Calculated properties

Formula & Space group & Method & Result \\
\hline
La$_{3}$CuZn intermetallic & Cmcm & r²SCAN & mean net atomic charge of La from Bader analysis 0.85 e; mean net atomic charge of Cu from Bader analysis -1.29 e; mean net atomic charge of Zn from Bader analysis -1.25 e \\
cesium protactinium uranium oxide Cs$_{2}$PaU$_{3}$O$_{12}$ & R$\bar{3}$m & r²SCAN & mean net atomic charge of Cs from Bader analysis 0.93 e; mean net atomic charge of Pa from Bader analysis 3.01 e; mean net atomic charge of U from Bader analysis 2.98 e; mean net atomic charge of O from Bader analysis -1.15 e \\
indium gallium molybdenum oxide InGaMoO$_{6}$ & P4$_{2}$nm & r²SCAN & mean net atomic charge of In from Bader analysis 2.04 e; mean net atomic charge of Ga from Bader analysis 2.06 e; mean net atomic charge of Mo from Bader analysis 2.92 e; mean net atomic charge of O from Bader analysis -1.17 e \\
BaPtBi$_{2}$ intermetallic & Cmmm & r2SCAN+rVV10 & mean net atomic charge of Ba from Bader analysis 1.27 e; mean net atomic charge of Pt from Bader analysis -0.99 e; mean net atomic charge of Bi from Bader analysis -0.14 e \\
francium titanium bromide FrTi$_{2}$Br$_{7}$ & P2$_{1}$/m & r2SCAN+U+rVV10 & mean net atomic charge of Fr from Bader analysis 0.88 e; mean net atomic charge of Ti from Bader analysis 1.79 e; mean net atomic charge of Br from Bader analysis -0.64 e \\
LaCuSn$_{3}$ intermetallic & Cmmm & r²SCAN & mean net atomic charge of La from Bader analysis 1.43 e; mean net atomic charge of Cu from Bader analysis -0.38 e; mean net atomic charge of Sn from Bader analysis -0.35 e \\
Hf2PdSb & P21/m & r²SCAN & mean net atomic charge of Hf from Bader analysis 1.55 e; mean net atomic charge of Pd from Bader analysis -1.82 e; mean net atomic charge of Sb from Bader analysis -1.29 e \\
Nb3W2Mo & Imma & r²SCAN & mean net atomic charge of Nb from Bader analysis 0.65 e; mean net atomic charge of W from Bader analysis -0.73 e; mean net atomic charge of Mo from Bader analysis -0.48 e \\
PdGeTeS$_{2}$ & C2/m & r2SCAN+rVV10 & mean net atomic charge of Pd from Bader analysis 0.10 e; mean net atomic charge of Ge from Bader analysis 1.12 e; mean net atomic charge of Te from Bader analysis 0.13 e; mean net atomic charge of S from Bader analysis -0.68 e \\
La$_{3}$IrPd intermetallic & C2/m & r²SCAN & mean net atomic charge of La from Bader analysis 1.20 e; mean net atomic charge of Ir from Bader analysis -2.00 e; mean net atomic charge of Pd from Bader analysis -1.60 e \\
Ac$_{2}$H$_{2}$TeS & P$\bar{3}$m1 & r²SCAN & mean net atomic charge of Ac from Bader analysis 1.99 e; mean net atomic charge of H from Bader analysis -0.67 e; mean net atomic charge of Te from Bader analysis -1.24 e; mean net atomic charge of S from Bader analysis -1.40 e \\
lanthanum gold aluminum selenide La$_{2}$AuAlSe$_{5}$ & Cmc2$_{1}$ & r2SCAN+rVV10 & mean net atomic charge of La from Bader analysis 1.84 e; mean net atomic charge of Au from Bader analysis -0.11 e; mean net atomic charge of Al from Bader analysis 2.21 e; mean net atomic charge of Se from Bader analysis -1.16 e \\
Ca$_{3}$CuGa$_{3}$ intermetallic & C2/m & r²SCAN & mean net atomic charge of Ca from Bader analysis 1.34 e; mean net atomic charge of Cu from Bader analysis -0.74 e; mean net atomic charge of Ga from Bader analysis -1.10 e \\
lanthanum manganese aluminum silicide La$_{3}$MnAl$_{3}$Si$_{2}$ & P$\bar{6}$2m & r²SCAN & mean net atomic charge of La from Bader analysis 1.28 e; mean net atomic charge of Mn from Bader analysis -0.71 e; mean net atomic charge of Al from Bader analysis 0.17 e; mean net atomic charge of Si from Bader analysis -1.83 e \\
LiPt$_{7}$ intermetallic & Fm$\bar{3}$m & r²SCAN & mean net atomic charge of Li from Bader analysis 0.87 e; mean net atomic charge of Pt from Bader analysis -0.12 e \\
Sr$_{4}$Au intermetallic & I4/m & r²SCAN & mean net atomic charge of Sr from Bader analysis 0.66 e; mean net atomic charge of Au from Bader analysis -2.63 e \\
sodium thallium vanadium bromide NaTl$_{2}$VBr$_{6}$ & R$\bar{3}$ & r2SCAN+U+rVV10 & mean net atomic charge of Na from Bader analysis 0.87 e; mean net atomic charge of Tl from Bader analysis 0.73 e; mean net atomic charge of V from Bader analysis 1.65 e; mean net atomic charge of Br from Bader analysis -0.66 e \\
Nb$_{3}$RuIr$_{2}$ intermetallic & Cmmm & r²SCAN & mean net atomic charge of Nb from Bader analysis 1.19 e; mean net atomic charge of Ru from Bader analysis -0.81 e; mean net atomic charge of Ir from Bader analysis -1.38 e \\
CuAu$_{4}$Ga$_{2}$ intermetallic & R$\bar{3}$m & r²SCAN & mean net atomic charge of Cu from Bader analysis 0.35 e; mean net atomic charge of Au from Bader analysis -0.47 e; mean net atomic charge of Ga from Bader analysis 0.77 e \\
Mg2NiAu4 & I4/mmm & r²SCAN & mean net atomic charge of Mg from Bader analysis 1.62 e; mean net atomic charge of Ni from Bader analysis -0.10 e; mean net atomic charge of Au from Bader analysis -0.79 e \\
iridium palladium germanide IrPdGe$_{2}$ & P2$_{1}$/m & r²SCAN & mean net atomic charge of Ir from Bader analysis -0.71 e; mean net atomic charge of Pd from Bader analysis -0.30 e; mean net atomic charge of Ge from Bader analysis 0.50 e \\
C$_{6}$H$_{4}$MoN$_{6}$O$_{8}$Zn$_{2}$ & I$\bar{4}$2m & r2SCAN+rVV10 & mean net atomic charge of Zn from Bader analysis 1.37 e; mean net atomic charge of Mo from Bader analysis 2.75 e; mean net atomic charge of C from Bader analysis 0.80 e; mean net atomic charge of O from Bader analysis -0.77 e; mean net atomic charge of N from Bader analysis -0.78 e; mean net atomic charge of H from Bader analysis 0.14 e \\
Mg$_{2}$RhAu intermetallic & Fm$\bar{3}$m & r²SCAN & mean net atomic charge of Mg from Bader analysis 1.61 e; mean net atomic charge of Rh from Bader analysis -1.44 e; mean net atomic charge of Au from Bader analysis -1.77 e \\
RbK2Bi & P-6m2 & r2SCAN+rVV10 & mean net atomic charge of Rb from Bader analysis 0.66 e; mean net atomic charge of K from Bader analysis 0.70 e; mean net atomic charge of Bi from Bader analysis -2.05 e \\